Computed values

When Ga₃GdO₆ (R3) (uniaxial strain ∥ [0001]: -1.2%) is calculated with PBEsol, the volume per atom is 10.7 Å³ per atom.